First-principles data

At the transition-state theory on optB88-vdW//r2SCAN+rVV10 (no better than guessing on published processes) level, the initial uptake of tricarbonyl(trimethylenemethane)ruthenium with no inhibitor on bare (100)-oriented TiN relative to amorphous Si₃N₄ with surface group densities of 4.3 nm⁻² for NH₂ and 4.3 nm⁻² for NH (P_prec = 10 Pa) (remark: r2SCAN+rVV10 missed its lab check on sticking probabilities; first steps on ideal surfaces, not a film's selectivity; one patch of a glass that a learned potential made; the limits are for a further step that takes 1 s or no time; the slab has a lower form; this approach missed its lab check on selectivity) shows a lower limit of log10(uptake rate on TiN(100) / uptake rate on Si₃N₄) at 150 °C of 5.0, a lower limit of log10(uptake rate on TiN(100) / uptake rate on Si₃N₄) at 250 °C of 1.6, a lower limit of log10(uptake rate on TiN(100) / uptake rate on Si₃N₄) at 350 °C of -0.8, an upper limit of lg(R_TiN(100)/R_Si₃N₄) at T = 150 °C of 11.7, an upper limit of lg(R_TiN(100)/R_Si₃N₄) at T = 250 °C of 11.2 and an upper limit of lg(R_TiN(100)/R_Si₃N₄) at T = 350 °C of 9.0.